Simulation summary

We ran HSE06 hybrid DFT on Al4Cu2Ni3Pt in P3m1 and found that its electronic DOS in a window of about ±0.2 eV centered on the Fermi energy is 0.389 states/eV per atom.